Simulation summary

| compound | experiment | theory | calculated energy gap of the cell's light-absorbing material [eV] |
|---|---|---|---|
| alpha-GeS | band gap = 1.65 eV | HSE06, with r2SCAN's spin-orbit correction | 1.68 |